Simulation summary

K2ZrTe2S [Cmc21] was studied in the learned potential PET-MAD, at its own relaxed structure and not DFT's, where its volume after relaxation with a machine learning potential equals 35.16 Å³ per atom, its ML-potential energy of formation for structures optimised with the same potential equals -1.404 eV per atom and its formation energy with respect to competing phases, with relaxations and energies from the same ML interatomic potential equals 17 meV/atom.
La2AgSi3 [P-6m2] was studied in the learned potential PET-MAD, at its own relaxed structure and not DFT's, where its volume after relaxation with a machine learning potential equals 22.71 Å³ per atom, its ML-potential energy of formation for structures optimised with the same potential equals -0.661 eV per atom and its formation energy with respect to competing phases, with relaxations and energies from the same ML interatomic potential equals 62 meV/atom.